First-principles data

α-cristobalite SiO2(101) with 4.9 single silanols per nm², reaction O-Y(C5H5)2* + H2O → O-Y(C5H5)(OH)* + CpH (co-reactant's ligand exchange; following O-H* + YCp3 → O-Y(C5H5)2* + CpH; the grafted Y is bonded to one O and one OH of the surface), 1.63 nm² cell by r²SCAN+rVV10 → length of the new Y-O bond in the product 2.06 Å, length of the new H-O bond in the product 1.00 Å
hydroxylated Y₂O₃ (bixbyite) (111), 3.1 bridging OH/nm^2, reaction O-H* + Y(MeCp)3 → O-Y(MeCp)2* + MeCpH (first ligand exchange), surface cell area 1.94 nm² by r²SCAN+rVV10 → length of the new Y-O bond in the product 2.05 Å